CuGeO2 (P4/nmm, tetragonal) | DFT-LDA | volume: 13 Å³ per atom
SnSiO4 (Cmmm, orthorhombic) | LDA+U | bulk modulus: 248 GPa
PdMnSbBi (P3m1, trigonal), -0.75% isotropic strain within the (0001) plane | DFT (PBEsol) | strain normal to the (0001) plane: 0.838 %
Ti6AlSiC4 (P-6m2, hexagonal), -0.75% isotropic strain within the (0001) plane | DFT (PBEsol) | strain normal to the (0001) plane: 0.414 %
Ga4TeSe3 (P-3m1, trigonal), P-3m1 ordering, 17% unlike pairs | PET-OMAD-S+D3(BJ) (machine-learned potential) | energy of formation: -0.4 eV per atom
Ni3Cu3Sn2 (Pm, monoclinic), under 10 GPa pressure | DFT-LDA | calculated band gap: 0.0 eV
TiVO4 (Pmc21) | SevenNet-0 (machine-learned potential) | bulk modulus: 66 GPa
ZrPtS4 (C2/m, monoclinic), -1.5% isotropic strain within the (100) plane | PBE+D3(BJ) | volume: 20 Å³ per atom
SrCaSn2O6 (P4/mmm, tetragonal) | DFT-LDA | calculated band gap: 0.8 eV
BaCaNb2O6 (P4/mmm) | MACE-MPA-0 (machine-learned potential) | volume: 14 Å³ per atom
NbNi3 (Pmmn, orthorhombic), +2.4% equibiaxial strain in (010), other strain components zero | DFT (PBEsol) | density of states within about 0.2 eV of the Fermi level: 0.672 states/eV per atom | energy relative to the unstrained cell: 20.64 meV/atom | mean in-plane stress, positive in tension: 11.69 GPa
LiCr2InF8 (I422), +2.4% biaxial strain in the (001) plane | LDA+U | net moment: 0.7 μB per atom